Crystal; Space group; Case; Theory; Remark; N↑ − N↓ in the atom's Voronoi cell [electrons]
monoclinic zirconium dioxide; -; pair made of Si replacing Zr and an O-site vacancy, charge +1, spin 1/2, on the O site with 3 Zr at a mean 2.09 Å, about C1 symmetry, nucleus: Zr with 6 O at 2.03 to 2.29 Å, with the most spin; DD-PBE0 on HSE06 geometries; this charge is never the stable one; 0.326
HfSiO4 (hafnium silicate); I41/amd, #141; pair made of F replacing O and a Si-on-Hf antisite defect, charge +2, spin 1/2, about C1 symmetry, nucleus: Hf with 8 O at 2.05 to 2.56 Å, 2.15 Å from the atom with the most spin; r2SCAN on HSE06 geometries; -; -0.011